Computed values

- BaPt2Al2 (space group Cmme), Hg substituting for Al (4-fold site), 1 in 12: r2SCAN lattice constant a 6.243 Å, lattice constant b 6.557 Å, lattice constant c 10.38 Å, mean distance from the doped site to its 4 nearest neighbours 2.800 Å, change in volume per atom 1.061 %